At the r2SCAN+rVV10 level, monolayer Ga2Se3 in the α-In2Se3 structure (at -1% biaxial strain, uniform polarization reversal at fixed lattice, starting with the fourfold metal below and sixfold above, s is the path length over all atoms) (remark: not checked against measurements) shows an electrostatic potential jump across the slab at s = 0.32 Å, top minus bottom vacuum of -1.28 V, an electrostatic potential jump across the slab at s = 0.66 Å, top minus bottom vacuum of -1.13 V, an electrostatic potential jump across the slab at s = 0.99 Å, top minus bottom vacuum of -0.91 V, an electrostatic potential jump across the slab at s = 1.25 Å, top minus bottom vacuum of -0.73 V, an electrostatic potential jump across the slab at s = 1.63 Å, top minus bottom vacuum of -0.43 V and an electrostatic potential jump across the slab at s = 1.95 Å, top minus bottom vacuum of -0.21 V.